Simulation summary

Within PBEsol ΔSCF on r2SCAN+rVV10 geometries, a surface W atom (bonded to 10 W, and to C of the adsorbate; level with the adsorbate-free surface's top heavy atom) beside intact adsorbed imidazole on bare W(110) (coverage 0.88 per nm²) (remark: its lab check passed, but had no case like this) is found to have a core-level W 4f7/2 binding energy (from the Fermi level, calibrated to one measured line) of 31.14 eV and a core-level W 4f7/2 binding-energy shift (relative to the substrate's own line) of -0.25 eV.